Calculated properties

According to r²SCAN+rVV10, a lone C ad-atom on Nb(100) has a distance to the nearest Nb atom (at the easiest hop's saddle) of 2.04 Å, a height above the clean surface's outermost atom (at the easiest hop's saddle) of 0.38 Å, a Bader charge (at the easiest hop's saddle) of -1.55 e and a magnitude of its Hirshfeld spin moment (at the easiest hop's saddle) of 0.01 μB.